Simulation summary

zinc-blende GaP, K<sub>i</sub> by DD-RSH-CAM (remark: this charge state isn't settled) => distance from the K atom to its nearest neighbour, P (charge -1) 2.65 Å